DFT results

| Formula | Space group | System | Functional | Result |
|---|---|---|---|---|
| Li2Ti6O13 | C2/m | (110) surface, ending in O over O and TiO, from the bulk band edges | HSE06 | electron affinity 3.42 eV |
| (010)-oriented Sn4Sr surface | Cmcm, No. 63 | 2 Sn termination above Sr | r2SCAN | surface energy 0.40 J/m² |